Q: What does rev-vdW-DF2 give for the (100) surface of Ag1 W7 (Cmmm, orthorhombic) (7.9 Å film) (remark: doubtful: it includes the strain energy of another functional's geometry)?
A: The surface energy is 3.63 J/m2.

Q: What does r²SCAN give for the (110) surface of Hf2 Mn1 Rh1 (P4/mmm, tetragonal) (6.7 Å film) (remark: doubtful)?
A: The surface energy is 2.04 J/m2.

Q: What does r²SCAN give for the (010) surface of Cd1 In1 Li1 Se3 (Cm, monoclinic) (8.4 Å film)?
A: The surface energy is 0.39 J/m2.

Task: estimate the PBEsol result for the (101) surface of Ni2 Y3 Zn1 (P4/mmm, tetragonal) (9.7 Å film).
Answer: surface energy 1.57 J/m2